Computed values

DFT-r2SCAN predicts that Ba3CdO4 (Cmmm, #65) has a calculated band gap Eg of 2.10 eV.